Computed values

Calculations on TaTeCl₉ [P1̄, triclinic] with r²SCAN+rVV10 yield a n(Ta 5d) per atom summed over filled states of 3.3, a n(Te 5s) per atom summed over filled states of 1.9, a normalized first moment of the occupied Te 5s projected density of states about the VBM of -10.81 eV, a n(Te 5p) per atom summed over filled states of 2.6, a n(Cl 3p) per atom summed over filled states of 5.3 and a normalized first moment of the occupied Cl 3p projected density of states about the VBM of -1.80 eV.

With r²SCAN, we obtain for CrMnRhGa [F-43m] a net magnetic moment μ of 0.3 Bohr magnetons per atom.

Calculations on GaCu₂YSi [I4mm, tetragonal] with r²SCAN yield an unscreened Drude plasma energy of 6.03 eV, an unscreened plasma energy (minimum over polarisation directions) of 5.46 eV, a lowest plasmon energy of 14.90 eV, a −ε′/ε″ (633 nm) of 0.01, an α_s (opaque sample) of 41 % and a daylight transmittance of a 10 nm film of 34 %.

With r²SCAN, we obtain for Sn₆Co₄Ba [I4̄2m, tetragonal] an avg. Bader charge (Ba) of 1.09 e, an avg. Bader charge (Co) of -0.36 e and an avg. Bader charge (Sn) of 0.06 e.

Calculations on Cu₂CaBa₂ [P4/mbm, tetragonal] with r²SCAN yield an avg. Bader charge (Ba) of 0.94 e, an avg. Bader charge (Ca) of 0.61 e and an avg. Bader charge (Cu) of -1.25 e.

Calculations on Ba₂SiN₂ [Cmce, orthorhombic] with r²SCAN yield a formation enthalpy of -0.9 eV atom⁻¹.

With r²SCAN, we obtain for Cu₂Ba₄O₇ [P2₁/c, monoclinic] a n(Ba 5p) per atom summed over filled states of 5.9, a normalized first moment of the occupied Ba 5p projected density of states about the VBM of -10.77 eV, a n(Cu 3d) per atom summed over filled states of 9.1, a normalized first moment of the occupied Cu 3d projected density of states about the VBM of -2.94 eV, a n(O 2p) per atom summed over filled states of 5.2 and a normalized first moment of the occupied O 2p projected density of states about the VBM of -1.73 eV.

With r²SCAN+U+rVV10, we obtain for NiClF₃ [P1, triclinic] a formation enthalpy of -1.4 eV atom⁻¹.